DFT results

| Formula | Symmetry | System | Theory | Result |
|---|---|---|---|---|
| rock-salt lanthanum antimonide(110) slab | Fm-3m, cubic | 6.8 Å slab | r²SCAN | work function 3.55 eV |
| rock-salt scandium bismuthide(110) slab | - | 6.3 Å slab | revPBE | work function 3.64 eV |
| tungsten diselenide | - | two-dimensional structure | HSE | calculated widest gap near the Fermi level 2.255 eV; calculated gap between filled and empty levels 2.255 eV |
| Co3Cu2 | C2/m | (001) surface, 11.8 Å film | GGA-PBEsol | net magnetic moment 0.97 μB/atom |
| rhombohedral Ga1 In1 O3 | R3c, rhombohedral | Ge at the In position, on 1 of 8 sublattice sites | MACE-MPA-0 (machine-learned potential) | substitution energy 0.52 eV |
| alpha-CdSO4 | Pmn21 | (100) surface, 9.8 Å film | DFT-LDA | ionization energy 7.90 eV |
| MnP-type platinum monogermanide(100) slab | Pnma, orthorhombic | 11.4 Å slab | PET-OMAD-S (machine-learned potential) | surface energy 1.49 J/m2 |
| trigonal ordered ZnSe0.5Te0.5(11-20) slab | P3m1, trigonal | 8.4 Å slab | GGA-PBE | mean distance to the nearest neighbour 2.484 Å; distance between the film's outermost nuclei 7.015 Å; shortest distance between two atoms 2.405 Å |